Zr2C in R-3m / r²SCAN / nearest-neighbour bond length d(Zr–C): 2.30 Å
orthorhombic Y2ScIrGa3Ge2 in No. 38 / r²SCAN / unscreened plasma frequency: 2.81 eV / RMS Fermi velocity: 4.85 ×10⁵ m/s / product of electrical resistivity ρ and carrier mean free path λ: 31.3 ×10⁻¹⁶ Ω m² / minimum plasma frequency: 2.58 eV / largest principal plasma frequency: 3.15 eV / ρλ along the most favorable axis: 22.4 ×10⁻¹⁶ Ω m²
trigonal BaAg2MgV2O8 in No. 147 / r²SCAN shifted to the HSE06 gap / long-wavelength refractive index: 2.07 / ε_inf: 4.27 / refractive index at a wavelength of 589 nm: 2.12 / zero-frequency electronic birefringence Δn(0): 0.049 / optical birefringence at 589 nm: 0.049 / Abbe's number: 25
rhombohedral Na3Er3ThTe8 in No. 166 / r²SCAN+rVV10 / energy spacing of the two uppermost valence bands: 0.00 eV
MgRh3B in Imm2 / r²SCAN / ΔH_f: -0.39 eV atom⁻¹
monoclinic SrIrIn in No. 12 / r²SCAN / modulus of the indium nuclear quadrupole coupling e²Qq/h: 159 MHz / highest ν_NQR(In): 26.3 MHz
monoclinic NaUTiO5 in No. 15 / r²SCAN+U shifted to the HSE06 gap / long-wavelength refractive index: 1.89 / ε_inf: 3.58 / refractive index at a wavelength of 589 nm: 1.93 / zero-frequency electronic birefringence Δn(0): 0.044 / optical birefringence at 589 nm: 0.048 / Abbe's number: 29
trigonal RbMgScBr6 in No. 163 / r²SCAN+rVV10 / m* of holes parallel to the (001) plane: 2.6 mₑ / effective mass of holes in the c direction: 22 mₑ
orthorhombic CoCrSe2 in No. 25 / r²SCAN+rVV10 / average Co Bader charge: 0.43 e / average Cr Bader charge: 1.03 e / average Se Bader charge: -0.73 e
tetragonal LaScPt2Ga in No. 119 / r²SCAN / electronic density of states at the Fermi level N(E_F): 0.82 per eV per atom
Na2SmTbSe4 in P2/m / HSE06 (remark: 4f levels left out) / calculated bandgap energy: 2.55 eV
tetragonal W2Ru3Ga in No. 123 / r²SCAN / number of 5d electrons per tungsten atom in filled states: 4.7 / DOS-weighted average of E − E_F over occupied W 5d states: -3.04 eV / number of 4d electrons per ruthenium atom in filled states: 7.3 / DOS-weighted average of E − E_F over occupied Ru 4d states: -2.81 eV / number of 4s electrons per gallium atom in filled states: 1.0 / DOS-weighted average of E − E_F over occupied Ga 4s states: -7.71 eV